Compound  Space group  Method  Remark  Result  experimental value
Nb2O3F3  F-43m  DFT (r2SCAN)  the magnetic order is undecided  max. atomic moment 0.25 μB; saturation magnetisation μ_0M_s 0.08 T; absolute DOS spin polarization at E_F 100 %; energetic preference for ferromagnetism over the lowest-lying alternative ordering 4 meV per magnetic atom  -
SrMnBiH  P4/nmm  hybrid DFT (HSE06)  -  max. atomic moment 4.47 μB; saturation magnetisation μ_0M_s 0.00 T  -
MnFeCo4GaSi  P4/mmm  DFT (r2SCAN)  -  max. atomic moment 3.05 μB; saturation magnetisation μ_0M_s 1.31 T; absolute DOS spin polarization at E_F 90 %; energetic preference for ferromagnetism over the lowest-lying alternative ordering 105 meV per magnetic atom  -
α-TiO  C2/m  DFT (r2SCAN)  the magnetic order is undecided  max. atomic moment 0.23 μB; saturation magnetisation μ_0M_s 0.00 T; absolute DOS spin polarization at E_F 0.00 %; energetic preference for ferromagnetism over the lowest-lying alternative ordering -3 meV per magnetic atom  -
Al2WN3  P3m1  DFT (r2SCAN)  the magnetic order is undecided  max. atomic moment 0.47 μB; saturation magnetisation μ_0M_s 0.00 T; absolute DOS spin polarization at E_F 0.00 %; energetic preference for ferromagnetism over the lowest-lying alternative ordering -2 meV per magnetic atom  -
Mn2Ru6N  P-3m1  DFT (r2SCAN)  -  max. atomic moment 2.84 μB; saturation magnetisation μ_0M_s 0.00 T; absolute DOS spin polarization at E_F 0.00 %; energetic preference for ferromagnetism over the lowest-lying alternative ordering -171.3 meV per magnetic atom  -
Ta5Se8  P-3m1  optB86b-vdW  -  max. atomic moment 0.48 μB; saturation magnetisation μ_0M_s 0.06 T; absolute DOS spin polarization at E_F 39 %; energetic preference for ferromagnetism over the lowest-lying alternative ordering 14 meV per magnetic atom  -
Fe2Zn  Immm  DFT (r2SCAN)  -  max. atomic moment 2.75 μB; saturation magnetisation μ_0M_s 1.62 T; absolute DOS spin polarization at E_F 55 %; energetic preference for ferromagnetism over the lowest-lying alternative ordering 60 meV per magnetic atom  -
alpha-MnTe  -  DFT (r2SCAN)  -  max. atomic moment 4.38 μB; saturation magnetisation μ_0M_s 0.00 T; energetic preference for ferromagnetism over the lowest-lying alternative ordering -151 meV per magnetic atom  ordered moment 5 μB (NiAs type, for Mn)
Ra4SnBi  I4mm  DFT (r2SCAN)  -  max. atomic moment 0.05 μB; saturation magnetisation μ_0M_s 0.02 T; absolute DOS spin polarization at E_F 11 %  -
K2BaNi3O6  P-1  r2SCAN+U  -  max. atomic moment 1.60 μB; saturation magnetisation μ_0M_s 0.00 T; energetic preference for ferromagnetism over the lowest-lying alternative ordering -13 meV per magnetic atom  -
La3Sn  Pm-3m  r2SCAN+rVV10  the magnetic order is undecided  max. atomic moment 0.13 μB; saturation magnetisation μ_0M_s 0.06 T; absolute DOS spin polarization at E_F 8 %; energetic preference for ferromagnetism over the lowest-lying alternative ordering 1 meV per magnetic atom  -
Li2Ni19Si6O32  C2/m  DFT (r2SCAN)  the magnetic order is undecided  max. atomic moment 1.67 μB; saturation magnetisation μ_0M_s 0.13 T; energetic preference for ferromagnetism over the lowest-lying alternative ordering -84 meV per magnetic atom  -
NiCo2(PO4)2  C2/m  r2SCAN+U  -  max. atomic moment 2.63 μB; saturation magnetisation μ_0M_s 0.00 T; energetic preference for ferromagnetism over the lowest-lying alternative ordering -6 meV per magnetic atom  -
Fe2Cu  I4/mmm  DFT (r2SCAN)  -  max. atomic moment 2.93 μB; saturation magnetisation μ_0M_s 1.85 T; absolute DOS spin polarization at E_F 74 %; energetic preference for ferromagnetism over the lowest-lying alternative ordering 12.7 meV per magnetic atom  -
CuMg2O3  Immm  r2SCAN+U  -  max. atomic moment 0.68 μB; saturation magnetisation μ_0M_s 0.00 T; energetic preference for ferromagnetism over the lowest-lying alternative ordering -113 meV per magnetic atom  -
LiTl2FeF6  Fm-3m  DFT (r2SCAN)  the magnetic order is undecided  max. atomic moment 4.03 μB; saturation magnetisation μ_0M_s 0.42 T; energetic preference for ferromagnetism over the lowest-lying alternative ordering -2 meV per magnetic atom  -
Sr2Mg2CrH8  R-3m  r2SCAN+rVV10  -  max. atomic moment 0.79 μB; saturation magnetisation μ_0M_s 0.00 T; energetic preference for ferromagnetism over the lowest-lying alternative ordering -45 meV per magnetic atom  -
Na5NiO4  Pbca  r2SCAN+U  -  max. atomic moment 1.90 μB; saturation magnetisation μ_0M_s 0.00 T; energetic preference for ferromagnetism over the lowest-lying alternative ordering -3 meV per magnetic atom  -
PdU2S4  Fdd2  DFT (r2SCAN)  -  max. atomic moment 1.94 μB; saturation magnetisation μ_0M_s 0.31 T; energetic preference for ferromagnetism over the lowest-lying alternative ordering 3 meV per magnetic atom  -
2H-TaTe2  -  r2SCAN+D4  -  max. atomic moment 0.46 μB; saturation magnetisation μ_0M_s 0.00 T; energetic preference for ferromagnetism over the lowest-lying alternative ordering -15 meV per magnetic atom  -
NiGa12O19  P1  DFT (r2SCAN)  the magnetic order is undecided  max. atomic moment 1.64 μB; saturation magnetisation μ_0M_s 0.07 T; energetic preference for ferromagnetism over the lowest-lying alternative ordering 0.0 meV per magnetic atom  -
Hf2Nb5Co  P4/mmm  DFT (r2SCAN)  -  max. atomic moment 1.37 μB; saturation magnetisation μ_0M_s 0.05 T; absolute DOS spin polarization at E_F 1 %; energetic preference for ferromagnetism over the lowest-lying alternative ordering 4 meV per magnetic atom  -
Ca2FeMo3O12  C2/c  r2SCAN+U  -  max. atomic moment 3.63 μB; saturation magnetisation μ_0M_s 0.00 T  -